Simulation summary

## bare Cu(100), surface Cu atom (bonded to H and 8 Cu, and to Si of the adsorbate; 0.1 Å above the adsorbate-free surface's top heavy atom; one of 2 alike) beside intact adsorbed SiH4, coverage 0.99 per nm²
r²SCAN+rVV10 results
remark: at best metastable, as a reacted form is lower
bond length Cu-H: 1.61 Å
shortest bond length Cu-Cu: 2.51 Å
longest bond length Cu-Cu: 2.56 Å
bond length Cu-Si (to the adsorbate): 2.35 Å